{"formula": "GaN (gallium(III) nitride)", "case": "Sr(Ga), Q = 0, S = 1/2, point group ~Cs", "xc": "r2SCAN on HSE06 geometries", "total net spin on gallium atoms [electrons]": -0.02, "total net spin on nitrogen atoms [electrons]": 0.98, "total net spin on strontium atoms [electrons]": 0.04}
{"formula": "zinc-blende GaP", "sg": "F-43m", "case": "Mn on Ga's site, charge 0, spin 2, about C3v symmetry", "xc": "PBEsol on HSE06 geometries", "total net spin on gallium atoms [electrons]": 0.17, "total net spin on manganese atoms [electrons]": 3.95, "total net spin on phosphorus atoms [electrons]": -0.13}